Task: estimate the RPA@r2SCAN result for PbNiH6 in #166.
Answer: E_form 0.30 eV/atom